reaction MnCl(CO)2(g) + e⁻ → MnCl(CO)⁻(g) + CO⁺(g) + e⁻ by r2SCAN-D4//ωB97X-D3(BJ) (remark: not checked against measurements) -> thermochemical threshold at 0 K 13.23 eV
Si2H6 adsorbed on OH-terminated amorphous InGaZnO4 (6.9 OH nm⁻²), undissociated, 0.86 molecules/nm² by r2SCAN+rVV10 (remark: one small patch, and a learned potential made the glass; the surface is metastable, as it has a lower form; at best metastable, as a reacted form is lower in r2SCAN+rVV10) -> ΔE_vac on adsorption 0.01 eV
transition state 1 of the aqueous reaction in which water, aided by HF, splits the Si–N bond of the Si nitride model cluster Si(OH)3-N(SiH3)2, 3 further explicit waters, etchant at 1 mol/L, associative path; at this point: Si-O forms by B3LYP-D4/C-PCM -> silicon–nitrogen separation along the bond to the leaving group 1.884 angstrom, magnitude of the imaginary frequency ν‡ 84 cm⁻¹, forming Si–O bond distance 2.480 angstrom, angle between the forming bond and the leaving-group bond 173 degrees
amorphous phase of In-Ga-Zn-O with 1:2:1 cation stoichiometry, O atom (bonded to 1 In, 1 Ga and 1 Zn; 2.76 Å from the defect) at an O vacancy holding two H (charge +2; as one H on metal and a hydroxyl; the missing O was bonded to 2 In, 1 Ga and 1 Zn; nearest metals Zn at 2.0 Å, Ga at 2.1 Å, In at 2.5 Å, In at 2.9 Å and Ga at 3.2 Å) by HSE06 on r2SCAN geometries (remark: such values missed their lab check; a learned potential made the glass) -> ¹⁷O quadrupole coupling constant (C_Q) 4.53 MHz
bare Ir(111), surface Ir atom (bonded to H and 9 Ir, and to C of the adsorbate; level with the adsorbate-free surface's top heavy atom) beside intact adsorbed RuCp2, coverage 0.98 per nm² by RPBE ΔSCF on r2SCAN+rVV10 geometries (remark: its lab check passed, but had no case like this; partly dissociated, with a bond stretched by over 18%; at best metastable, as a reacted form is lower) -> Ir 4f7/2 core-level binding energy (CLBE, Fermi-level reference, aligned to one measured peak) 60.53 eV, XPS chemical shift of Ir 4f7/2 from the substrate component -0.28 eV
interstitial H atom in the vicinity of the a-HfO2/a-InGaZn4O7 interface, d = 6.4 Å from interface 2 into a-InGaZn4O7, bonding: 1 O (q = +1), 1 Ga (q = -1) by HSE06 (remark: one site in one model; one charge is only metastable; this method missed its lab check) -> (+1/-1) charge transition level above the VBM of amorphous HfO2 3.60 eV, energy from the +1/-1 transition level up to the amorphous HfO2 CBM 1.95 eV
GaN (P63mc), Ni on Ga's site at the threading mixed (a+c) dislocation, Burgers vector 1/3⟨11-23⟩, line along [0001], glide plane (1-100), lowest core structure found, one defect per 10.4 Å of line by r2SCAN -> distance between Ni and its closest neighboring atom at the core, charge 0 1.77 angstrom, Löwdin charge on Ni at the dislocation core in charge state 0 1.14 e, Hirshfeld magnetic moment of Ni at the dislocation core in charge state 0 0.75 μ_B, separation between the most favourable binding site and the centre of the dislocation core in charge state 0 4.5 angstrom, excess Voronoi cell volume in the defect-free core at its preferred segregation site (charge state 0) 8.5 %
anatase-phase TiO2 in which zirconium replaces 1 of the titanium atoms in 8 formula units, (001) film at +2% biaxial strain, space group P2, the ideal anatase cell's axes a ≤ b, single domain at 0 K and fixed strain by PBEsol (remark: the same calculation in r2SCAN+rVV10 missed its lab check; the cell is polar, so this may be a frozen ferroelectric's response) -> ΔD/(ε_0 ΔE) normal to the film between E = ±1 MV/cm 35.4, out-of-plane induced polarization at 1 MV/cm 3.05 μC cm⁻², out-of-plane W_st at 1 MV/cm 1.52 J/cm³
ZrF4···H pre-reaction complex for gas-phase abstraction leading to ZrF3 + HF, spin multiplicity 2 by PW6B95-D3(BJ)//ωB97X-D3(BJ) (remark: not checked against measurements) -> relative enthalpy ΔH at 298 K (isolated reactants taken as zero) 0.6 kJ mol⁻¹
reaction Rh(hfac)* + O* → Rh(CF3C(O)CC(CF3)O)* + OH* on Rh(211), hfac: hexafluoroacetylacetonate by r2SCAN+rVV10//rev-vdW-DF2 (remark: the same calculation in rev-vdW-DF2 missed its lab check; the slab's lower magnetic state isn't used) -> transition-state energy relative to the separately adsorbed reactants 2.08 eV
near-interface O vacancy with 2 N substituted for 2 O beside it, for amorphous Al2O3 on amorphous InGaZnO4, distance from interface 1 into the amorphous InGaZnO4: 6.4 Å by r2SCAN (remark: one site in one model; the defect moves or rebonds away from this site; a lower structure may be missing; includes a wider rearrangement of the stack; an unsure charge correction; not checked against measurements) -> reaction energy of passivation referenced to N2 and O2 molecules (exothermic < 0), Fermi level at amorphous InGaZnO4 mid-gap 7.65 eV
H-adsorbed bixbyite-phase In2O3(111) (surface density 13.5 H nm⁻², no preadsorbed species), cell area 1.78 nm² by r2SCAN+rVV10 (remark: a rebuilt layer, which a real surface needn't reach; electrons probably enter the slab's conduction band, so it's sensitive to the cell and method; from a provisional projection) -> mean H-O ICOHP for added hydrogen bonded to 1 O -9.40 eV, ⟨ICOBI⟩(H–O), added H, CN_O = 1 0.80
Cu(111) (clean surface), H2 adsorbed on a full inhibitor layer of pyrrole (bound by pyrrole → C4H4N* + ½ H2; 4.0 per nm²), supercell area of 1.48 nm² by rev-vdW-DF2//r2SCAN+rVV10 (remark: r2SCAN+rVV10 missed its lab check on layers' densities and losses) -> molecular adsorption energy (negative if bound) -0.07 eV
tungsten carbide (P-6m2), suspended (10-10)-oriented film, 0.76 nm in thickness,, asymmetric slab of 6 atomic layers, C-terminated top surface by PBEsol on rescaled r2SCAN geometries (remark: a lower magnetic state may have been missed; functionals differ widely on its moments) -> Fermi-level DOS per atom 0.643 states/(eV atom)
non-crystalline AlN, reaction Al-N + HF → Al-F + H-N of one molecule with one Al-N bond, single representative site, r(Al–N) = 1.99 Å, 4 N on the attacked Al, 4 Al on the leaving N, angles to the bond 102°/103°/126° by PBE0-D3(BJ) on r2SCAN+rVV10 geometries (remark: a learned potential made the glass; the molecule falls apart with no barrier) -> calculated E_g (supercell, Γ, product state) 4.53 eV
an O vacancy holding one H in amorphous In-Ga-Sn-Zn oxide (In:Ga:Sn:Zn = 2:1:1:2), charge +1, with H bonded to Sn at 1.82 Å, In at 1.94 Å, and 2.43 Å from the nearest O by r2SCAN (remark: a learned potential made the glass; this method's wavenumbers just missed their lab check) -> highest harmonic vibrational frequency of H 1694 cm⁻¹, Bader net charge on hydrogen -0.45 e
gas-phase dissociative ionization e⁻ + Rh(Me-amd)(C2H4) → Rh(C2H4) + Me-amd⁺ (rearranged) + 2 e⁻, Me-amd: N,N'-dimethylacetamidinato by PBE0-D3(BJ)//ωB97X-D3(BJ) (remark: not checked against measurements) -> thermochemical threshold at 0 K 11.21 eV
intermediate in the aqueous cleavage of the Si-H bond of Si(OSiH3)(SiH3)2-H (a cluster model of silicon's native oxide) by HF2⁻, 3 further explicit waters, etchant at 1 mol/L, associative path; at this point: adduct by B3LYP-D4/C-PCM -> silicon–hydrogen separation along the bond to the leaving group 1.477 angstrom, new Si–F bond length 2.316 angstrom, angle between the newly bound group and the leaving group at the reaction center 78 degrees
gas-phase reaction SiCl3(hfac) → SiCl3 + hfac, hfac: hexafluoroacetylacetonato by ωB97M(2)//PBE0-D3(BJ) (remark: not checked against measurements) -> bond dissociation enthalpy, ΔH_298 417.2 kJ mol⁻¹
ZrCo2Si2 (I4/mmm), r2SCAN structure by HSE06 -> ballistic conductance per unit area across the (001) plane 0.695 ×10¹⁵ S/m², ballistic conductance per unit area across the (100) plane 0.463 ×10¹⁵ S/m², ballistic conductance per unit area across the (110) plane 0.442 ×10¹⁵ S/m², ballistic conductance per unit area across the (101) plane 0.498 ×10¹⁵ S/m², ballistic conductance per unit area across the (111) plane 0.472 ×10¹⁵ S/m²
rearranged configuration of F-bearing a-SiO2 after HF adsorption at 0.7 molecules/nm², cell area 1.45 nm² by r2SCAN+rVV10 (remark: a rebuilt layer, which a real surface needn't reach; one patch of a glass that a learned potential made) -> Q_Bader (mean) of added H bound to 1 O 0.63 e, r(H-O), average bond length for added H atoms bonded to 1 O 0.960 angstrom
aqueous [FeF2(H2O)4]⁺, octahedral, sextet by ωB97M-V/SMD//B3LYP-D4 with no outer waters -> intrinsic atomic orbital (IAO) charge of the Fe atom 1.97 e, mean IAO charge of the coordinated fluorine atoms -0.71 e, mean IAO charge of the aqua ligands 0.11 e, most positive IAO partial charge among the hydrogen atoms 0.445 e, spin population on Fe 4.35
m-zirconium oxide, C substituting for O complexed with an O vacancy, lowest-energy configuration for each charge state by r2SCAN (remark: not checked against measurements) -> lowest of the three principal elastic dipole components, charge -2, Fermi level pinned to the VBM (positive = lattice dilation) 3.0 eV, second-largest principal value of the elastic dipole tensor P_ij at q = -2 with the Fermi level at the valence band edge (positive sign for expansion) 5.6 eV, elastic dipole tensor, max. principal value (q = -2, E_F at VBM, > 0 for expansion) 15.3 eV
the reaction Rh(C2H5)(PF3)2* + H* → Rh(PF3)2* + C2H6* on Al/Rh-terminated RhAl(110) by RPBE//rev-vdW-DF2 -> transition-state energy relative to the separately adsorbed reactants 0.35 eV
amorphous In-Ga oxide (In:Ga = 1:1), O atom (neighbours Ga at 2.10 Å (which has 4 O), In at 2.13 Å (6 O), In at 2.28 Å (5 O), In at 2.29 Å (7 O); 3.08 Å from the defect) at an O vacancy (charge +1; the missing O was bonded to 1 In and 2 Ga; nearest metals Ga at 1.7 Å, Ga at 1.7 Å, In at 2.6 Å, In at 3.6 Å and In at 3.9 Å) by HSE06 on r2SCAN geometries (remark: not checked against measurements; a learned potential made the glass; this form is never the stable one in HSE06) -> oxygen-17 isotropic hyperfine coupling (HFC) -40.8 MHz, principal value of A(¹⁷O) with the smallest magnitude -30.6 MHz, intermediate-magnitude principal value of the ¹⁷O hyperfine tensor -30.7 MHz, oxygen-17 principal hyperfine parameter A of largest magnitude -61.3 MHz
4H-silicon carbide, O substituting for C complexed with P substituting for C, 4H polytype, charge +1, C1 symmetry, atom: the defect's O, with 2 Si as neighbours by r2SCAN -> Einstein frequency along the stiffest axis (all other atoms fixed) 786 cm⁻¹, Einstein wavenumber along the intermediate principal axis (all other atoms fixed) 412 cm⁻¹, lowest vibrational wavenumber from the single-atom partial Hessian (all other atoms frozen) 327 cm⁻¹
intermediate in the aqueous cleavage of the Ge-Ge bond of Ge(GeH3)(OH)2-GeH3 (a cluster model of germanium) by water (helped by HF), 3 further explicit waters, etchant at 1 mol/L, direct path with no adduct; at this point: with the bond broken and a new group on the center by B3LYP-D4/C-PCM -> Ge(central)–Ge(leaving) bond length 4.183 angstrom
the aqueous cleavage of the Si-Cl bond of Si(SiH3)3-Cl (a cluster model of silicon after a halogen's etch) by water (helped by HF), 3 further explicit waters, etchant at 1 mol/L, associative path by LC-ωPBE-D3(BJ)/SMD//B3LYP-D4 (remark: this method missed its lab check; the vibrations don't confirm a saddle) -> largest free energy barrier at 25 °C measured from the reactants or any preceding minimum 38.1 kJ mol⁻¹, decadic logarithm of the Eyring–Polanyi rate per bond in s⁻¹ at 25 °C with etchant at 1 mol dm⁻³ 6.1
reaction Al(N(CH3)2)Cl2* → AlCl2* + N(CH3)2* on Al-terminated θ-CuAl2(001) by rev-vdW-DF2 (remark: this method puts whole depositions too far uphill) -> surface reaction energy ΔE, each adsorbate in its own cell 0.53 eV
amorphous In-Ga-Zn oxide (In:Ga:Zn = 5:1:3), In atom (neighbours O at 2.15, 2.15, 2.23, 2.24 and 2.32 Å; nearest metal Ga at 2.98 Å; 2.12 Å from the defect) with the most spin in its sphere at an O vacancy (charge +1; the missing O was bonded to 2 In and 2 Zn; nearest metals Zn at 1.7 Å, In at 2.1 Å, In at 2.2 Å, Zn at 2.9 Å and Zn at 3.4 Å) by HSE06 on r2SCAN geometries (remark: a learned potential made the glass; the structure isn't a minimum in HSE06; it may ionize in a larger cell; this form is never the stable one in HSE06) -> local s spin magnetization inside the PAW sphere 0.057 electrons, p-projected spin density integrated over the atomic PAW sphere 0.038 electrons, d-orbital spin population in the atom's PAW sphere 0.010 electrons
W on Ga's site with added H near the interface of amorphous HfO2 on amorphous InGa3Zn2O8, 1.5 Å into the amorphous InGa3Zn2O8 from interface 1 by r2SCAN (remark: one site in one model; this method missed its lab check) -> length of the O-H bond, charge +4 0.979 angstrom, harmonic O-H stretch wavenumber, charge state +4 3441 cm⁻¹, O-H stretching-mode wavenumber including anharmonicity, charge state +4 3164 cm⁻¹, harmonic O–deuterium stretch wavenumber, q = +4 2505 cm⁻¹, anharmonic O-D stretch wavenumber at charge state +4 2359 cm⁻¹
porous OSG (SiCOH) network of composition Si27C18O45H54 with three Si atoms for every two methyl groups, reaction Si-O + H2O → Si-OH + H-O of one molecule with one Si-O bond, attack on Si bonded to 3 O and 1 C, cleaving one typical 1.62 Å bond to O that bridges 2 Si at 141° by r2SCAN+rVV10 (remark: not checked against measurements; the glass is a bond-switching model) -> ΔE(free molecule + empty glass → pre-reaction complex) -0.38 eV